Zr₅Cu₃ [P4/mmm], Va_{Zr}[0] (site 3 of 3), 32-atom supercell, Cu-rich conditions by HSE06 (remark: doubtful: it includes the strain energy of another functional's geometry) -> defect formation energy 3.16 eV
NbRu₆Al₅ [Immm] by PBEsol -> volume 13.6 Å³ per atom
CoSe₂ [P3̄m1], 2D form, 1-layer slab by HSE06 (remark: doubtful: it includes the strain energy of another functional's geometry) -> energy of formation -0.23 eV per atom
triclinic TlSbS₂, As_{S} (site 4 of 4), substituted fraction x = 1/16 by BLYP (remark: doubtful) -> net spin moment of the cell 0.001 μB, largest spin moment on one atom 0.000 μB
Co₂Pd₂Ni [R3m], (112̄0) slab, 5.2 Å thick layer by r2SCAN -> work function 4.51 eV
CaIrO3-type MgGeO₃, Ni_{Ge}, substituted fraction x = 1/6 by SOGGA11 -> substitution energy 3.25 eV
Ga₇AlP₄As₄ [R3m], Va_{As}[0] (site 1 of 4), 48-atom supercell, elemental reference states by HSE06 (remark: doubtful: it includes the strain energy of another functional's geometry) -> defect formation energy 3.75 eV
Au₄Ag₅ [I4/mmm], (100) slab, 8.6 Å thick layer by r2SCAN -> mean distance to the nearest neighbour 2.831 Å, distance between the film's outermost nuclei 7.150 Å